First-principles data

Task: estimate the r2SCAN ΔSCF on r2SCAN+rVV10 geometries result for a C atom (in CH3; bonded to 3 H, and to Si of the surface) of reacted AlMe3 (split into C2H6Al (on F and O) and CH3 (on Si)) on F-terminated amorphous SiO2 (4.1 F nm⁻²) (surface coverage 0.69 nm⁻²) (remark: its lab check passed, but had no case like this; one small patch, and a learned potential made the glass; the surface is metastable, as it has a lower form; other products may be lower).
Answer: C 1s core-electron binding energy (CEBE) from the adsorbate-free substrate's vacuum level on a scale anchored to one measured line 290.48 eV